intermetallic SrCaCo in C2/m
functional: r2SCAN+rVV10
formation energy: 0.16 eV/atom

C20H18N4O12S2 in P-1
functional: r2SCAN+rVV10
formation energy: -0.47 eV/atom